Calculated properties

Within rev-vdW-DF2//r2SCAN+rVV10, the reaction N-H* + HfBr4 → N-HfBr3* + HBr (first ligand exchange) on β-phase Si3N4(0001) with surface group densities of 6.0 nm⁻² (NH2) and 6.0 nm⁻² (NH) (slab model with a 1.50 nm² lateral cell) (remark: r2SCAN+rVV10 missed its lab check on barriers; a lower path may exist) is found to have an activation barrier (from the adsorbed state) of 0.68 eV.
The Ru_Al defect in alpha-Al2O3 in No. 167 (q = 0, S = 1/2, approximately C3 symmetry) was studied in PBEsol on HSE06 geometries, where its net spin on all the Al atoms equals 0.02 electrons, its net spin on all the O atoms equals 0.21 electrons and its net spin on all the Ru atoms equals 0.77 electrons.
Within RPBE on r2SCAN+rVV10 geometries, a shorted capacitor of tetragonal (P4mm) PbTiO3 (001) between Ru(0001) electrodes (11 cation planes thick, ending in TiO2, hcp Ru strained to fit the film, abrupt single-domain model) (remark: the same calculation in r2SCAN+rVV10 missed its lab check; a band edge is near the Fermi level in r2SCAN+rVV10, so carriers may spill into the film; electrons in the film probably pin an interface's barrier; includes any change in the interface's bonding) is found to have a change in the electron barrier on polarization switching (pointing away from the electrode minus toward it) of 0.15 eV.
Within r2SCAN molecular dynamics, the recoil ejection of OH from the surface of hydroxylated monoclinic ZrO2(001), with 7.5 bridging OH per nm² (kick along the outward normal to the group OH as a whole, which has 2 O-Zr bonds to the surface and whose O lies 0.48 Å below the highest atom, 1.07 nm² cell at 0 K, one trajectory after a recoil of 7.275 eV) is found to have a largest displacement in the slab (as the OH comes clear) of 0.46 Å.
Within PBE0-D3(BJ)//ωB97X-D3(BJ), gaseous NiMe2(cod) (name: (1,5-cyclooctadiene)dimethylnickel) (remark: not checked against measurements; the double hybrid and the other functionals disagree) is found to have a vertical ionization energy of 6.67 eV and an adiabatic electron affinity of 0.57 eV.
Within RPBE//r2SCAN+rVV10, the etch step Br2(g) → Br (on a further Si) + Br (on a further Si), with the surface's Si-Si parted (the first reaction of Br2 near the Si-Si back bond of (*Si)SiF3; once the site has reacted with 2 F2) on (2×1) Si(100) with one fluorine atom chemisorbed on each atom of the surface dimers (simulation box with 1.18 nm² in-plane area) (remark: r2SCAN+rVV10 missed its lab check on barriers; another bond may react more easily) is found to have an activation barrier (from the adsorbed state) of 0.67 eV, a transition-state energy (relative to the separated reactants) of 0.88 eV, a reverse barrier of 2.27 eV and an overall barrier (largest rise from any state to a later one) of 0.88 eV.
An O atom (of a hydroxyl; neighbours Zn at 1.99 Å (which has 4 O), Zn at 2.04 Å (4 O), Zn at 2.07 Å (5 O); H at 0.999 Å; 1.0 Å from the defect) at interstitial H (charge +1; as a hydroxyl; nearest metals Zn at 2.3 Å, Zn at 2.4 Å, Zn at 2.6 Å, Zn at 2.7 Å and Zn at 2.8 Å) in amorphous indium zinc oxide with an atomic In:Zn ratio of 1:5 was studied in HSE06 on r2SCAN geometries (remark: such values missed their lab check; a learned potential made the glass; includes a lasting rearrangement of the glass), where its quadrupole coupling C_Q of ¹⁷O equals -4.39 MHz and its field-gradient asymmetry η equals 0.23.
Within r2SCAN+rVV10, vacancy-compensated Be-doped Pca2₁ Hf0.5Zr0.5O2, Be on 3.12% of cation sites and vacancies on 1.56% of O sites ((001) thin film, in-plane biaxial strain -2%, one Zr16Hf15BeO63 quasirandom supercell, homogeneous ferroelectric switching along the Pbcm path in which O²⁻ penetrates the cation planes) (remark: not checked against measurements) is found to have a switching barrier of 121.9 meV per formula unit, an energy of the reversed state relative to the start, with the dopants left in place of 5.4 meV per formula unit and a spontaneous polarization (half the charge switched along c) of 65.0 μC/cm².
Within rev-vdW-DF2//r2SCAN+rVV10, the reaction CH3* + H* → CH4(g) (recombinative desorption) at facing atoms of two dimer rows (Ge-CH3 and Ge-H) on otherwise clean Ge(001)-2×1 (2.56 nm² cell) (remark: not checked against measurements) is found to have a reaction energy (to the separated products) of 0.20 eV, a reaction energy (to the adsorbed products, before desorption) of 0.05 eV and a desorption energy of the gaseous product of 0.14 eV.
A surface O atom (bonded to 2 Zn, and to Mo of the adsorbate; level with the adsorbate-free surface's top heavy atom) beside intact adsorbed MoF6 on ZnO(10-10) (wurtzite, clean surface) (coverage 0.75 × 10¹⁴ cm⁻²) was studied in r2SCAN on r2SCAN+rVV10 geometries (remark: at best metastable, as a reacted form is lower; a bond of the surface opens), where its Bader charge of O (ground state) equals -1.04 e.
thermal ALD of CuAl2 on Al/Cu-terminated θ-CuAl2(101) from Cu(dmap)2, then Al(N(CH3)2)3, then H2 (doses: 10 Pa for 2 s then 100 Pa for 10 s then 100 Pa for 10 s, with 5 s purges, dmap: 1-dimethylamino-2-propoxide) was studied in a mean-field microkinetic model on rev-vdW-DF2 (worse than guessing on published processes) (remark: this model missed its lab check; the precursor already loosens a ligand as it lands; the model has no sink for the precursor's carbon, so any that stays limits growth; saturation is unsure, as dense layers rebuild the surface; no growth of CuAl2, with solid Al2O3 favoured; that may be false, as this functional puts deposition too far uphill; the co-reactant alone keeps depositing its own metal), where its net Al growth per cycle (400 °C) equals 0.00 atoms/nm² and its net Cu growth per cycle (400 °C) equals 0.0088 atoms/nm².
Within PBEsol ΔSCF on r2SCAN+rVV10 geometries, an N atom (in C8H21N2Si; bonded to 2 C and Si, and to Cu of the surface) of reacted SiH2(NEt2)2 (split into C8H21N2Si (on Cu and O) and H (on Cu)) on pristine Cu2O(111) (coverage 0.81 × 10¹⁴ cm⁻²) (remark: its lab check passed, but had no case like this; another termination may be more stable; the surface is metastable, as it has a lower form; includes a rearrangement of the slab; other products may be lower) is found to have a core-level N 1s binding energy (from the vacuum level of the adsorbate-free surface, calibrated to one measured line) of 404.94 eV.
SiO2 in No. 136 (rutile-type, tension parallel to [110] (other stress components fully relaxed)) was studied in PBEsol (remark: past the first instability in r2SCAN), where its true tensile stress (at 5% tensile strain) equals 21.7 GPa, its true tensile stress (at 7.5% tensile strain) equals 28.1 GPa, its true tensile stress (at 10% tensile strain) equals 31.9 GPa, its true tensile stress (at 12.5% tensile strain) equals 33.9 GPa, its true tensile stress (at 15% tensile strain) equals 34.5 GPa and its true tensile stress (at 17.5% tensile strain) equals 33.9 GPa.
Within ωB97X-D3(BJ), the reactant complex of the gas-phase ligand exchange PtH2(MeCp)(CH3) + AlH3 → PtH3(MeCp) + AlH2(CH3) (singlet) is found to have a Al-C distance (bond that the reaction forms) of 3.08 Å and a Al-C Mayer bond order (bond that the reaction forms) of 0.04.
a slab model of the monoclinic HfO2 (-111) surface (P21/c, free-standing, 6 cation layers) (with 2 H2O taken up on each face, doped with 2 N for O and 1 O vacancy per 44 Å² cell, dopants in the outermost cation layer) was studied in r2SCAN on r2SCAN+rVV10 geometries (remark: not checked against measurements; sensitive to the arrangement of H), where its change on doping in the vacuum-level step (face near the dopants minus far face) equals -0.79 eV.
Within harmonic transition-state theory on RPBE//rev-vdW-DF2, AlH(CH3)2* → AlH(CH3)* + CH3* over RhAl(110) terminated by Al and Rh, PF3 precoverage 3.0 nm⁻² (slab area 1.01 × 10⁻¹⁴ cm² per cell) (remark: a bond is so stretched that an adsorbate may be little more than its pieces; the layer rearranges into a higher form than its reference, and a lower one may exist) is found to have a log10 of the backward rate constant in s⁻¹ (300 °C, per site at unit coverages) of 4.6.